Computed values

Formula, System, Method, Remark, Mean cation Bader charge in cation plane 7 [e], Mean cation Bader charge in cation plane 8 [e]
short-circuited Pt(111)/wurtzite Al₀.₆₇Sc₀.₃₃N(0001)/Pt(111) capacitor, "8 cation planes thick, ordered alloy with zigzag chains of the rarer cation, fcc Pt strained to fit the film, abrupt single-domain model, with Ga in place of all the outermost cations at its top interface, polarized toward the top interface, planes counted from the interface that the polarization points away from", r2SCAN+rVV10, not checked against measurements, 2.24, 1.46